DFT results

H at an interstitial site near the interface between (001)-oriented bixbyite In2O3 and an amorphous Al2O3 overlayer, 0.4 Å into the amorphous Al2O3 from interface 2, bonded to 1 O at charge +1, bonded to 1 In at charge -1 by HSE06 (remark: one site in one model; shallow levels aren't counted) -> stable charge state across the band gap of bixbyite In2O3 1 e